First-principles data

When the (001) surface of Pt-Ni compound Pt2Ni5 [I4/mmm, #139] (thickness t = 12.0 Å) is calculated with LDA, the density of electronic states g(E) within roughly 0.2 eV on either side of the Fermi level is 1.736 states/eV per atom, the spin polarization near EF is -57.92 % and the maximum local spin moment is 0.668 Bohr magnetons.
When W substituting for Mg (3-fold site) in Mg3BN3 [P63/mmc] (1 in 24) is calculated with PBEsol (remark: doubtful: the moment doesn't fit the electron count, so bands are partly filled on this k-mesh), the net spin magnetization integrated over the cell is 1.019 Bohr magnetons and the maximum local spin moment is 0.479 Bohr magnetons.
When a two-dimensional crystal of BiSF [Pnma, #62] (3-layer) is calculated with HISS+SOC, the CBM effective mass is 1.00 mₑ.
We ran HISS on the Cu-Al compound Cu6Al [R-3m, #166] and found that its calculated Eg is 0.00 eV.
We ran r2SCAN on a Cd atom occupying an Al lattice site (5-fold site) in Ba-Zn-Al compound BaZnAl3 [I4mm, #107] (1 out of 15) and found that its length of lattice vector a is 4.461 Å, its unit cell dimension c is 11.56 Å, its ⟨d⟩ from the doped site to its 5 NNs is 2.811 Å and its ΔV/V (per-atom volumes) is 1.233 %.
When a Sc atom occupying a La lattice site in La-Ti-Bi compound La3TiBi5 [P6_3/mcm, #193] (1 out of 12) is calculated with PBEsol (remark: doubtful), the density of electronic states g(E) within roughly 0.4 eV on either side of the Fermi level is 0.453 states/eV per atom.
When a K atom occupying a Ba lattice site (next to 3 Ba, 12 Mg and 1 Sr) in Ba-Sr-Mg compound Ba3SrMg8 [P3m1, #156] (1 out of 9) is calculated with r2SCAN, the density of electronic states g(E) within roughly 0.4 eV on either side of the Fermi level is 0.737 states/eV per atom.
When hafnium zirconium carbide (HfZr4C4) [I4/m, #87] is calculated with optPBE-vdW (remark: doubtful: it includes the strain energy of another functional's geometry), the E_f is -0.93 eV atom⁻¹.